formula	symmetry	system	theory	result
PdPtFe2Si2	P4mm	-	vdW-DF2	electronic DOS in a window of about ±0.4 eV centered on the Fermi energy 0.624 states/eV per atom; DOS spin polarization near E_F -66.93 %; maximum spin magnetic moment on a single atom 1.891 μ_B
Al2CuPd2Y3Mg	Amm2	neutral copper on the palladium site, simulation box of 36 atoms	BLYP	electronic DOS in a window of about ±0.4 eV centered on the Fermi energy 0.650 states/eV per atom
CsCl-type RuTi	-	-	optB88-vdW	electronic DOS in a window of about ±0.4 eV centered on the Fermi energy 0.325 states/eV per atom
rock-salt InP	Fm-3m	Si substituting for In, 1 in 16	OFR2	electronic DOS in a window of about ±0.4 eV centered on the Fermi energy 0.480 states/eV per atom
Mg4BaGeSi2	P4/mmm	neutral barium vacancy, simulation box of 32 atoms	r2SCAN+D3(BJ)-ATM	electronic DOS in a window of about ±0.4 eV centered on the Fermi energy 0.216 states/eV per atom
Sc8Ge3BiTe4	R-3m	silicon dopant on a germanium site, on 1 of 6 sublattice sites	DFT-HSE06	electronic DOS in a window of about ±0.4 eV centered on the Fermi energy 0.194 states/eV per atom
In3Rh2Ti3	P-62m	-	r2SCAN+SOC	electronic DOS in a window of about ±0.4 eV centered on the Fermi energy 0.583 states/eV per atom
Ag15In4Bi	P4/mmm	neutral In vacancy (site 1 of 2), 40-atom cell	DFT-PBEsol	electronic DOS in a window of about ±0.4 eV centered on the Fermi energy 0.304 states/eV per atom
HfZrAsP	P-3m1	Ta substituting for Hf, 1 in 8	r2SCAN+SOC	electronic DOS in a window of about ±0.4 eV centered on the Fermi energy 0.265 states/eV per atom
RhY3Ge3	P-1	neutral germanium on the rhodium site, simulation box of 28 atoms	DFT-r2SCAN	electronic DOS in a window of about ±0.4 eV centered on the Fermi energy 0.501 states/eV per atom
Sn2Al3RuSc3	P-62m	hafnium dopant on a scandium site, on 1 of 9 sublattice sites	rev-vdW-DF2	electronic DOS in a window of about ±0.4 eV centered on the Fermi energy 0.349 states/eV per atom
CuAl2O4	Fd-3m	Nb substituting for Al, 1 in 8	DFT-r2SCAN	electronic DOS in a window of about ±0.4 eV centered on the Fermi energy 0.253 states/eV per atom; DOS spin polarization near E_F -92.72 %; total spin moment m_s of the cell 2 μ_B; maximum spin magnetic moment on a single atom 0.465 μ_B